Formula; Space group; System; Theory; Density of states within about 0.4 eV of the Fermi energy [states/eV per atom]
YRuP; P-62m; -; LDA; 0.359
Cu3Ru4O12; Im-3; sulfur substituting for oxygen, 1 out of 24; PBEsol; 0.711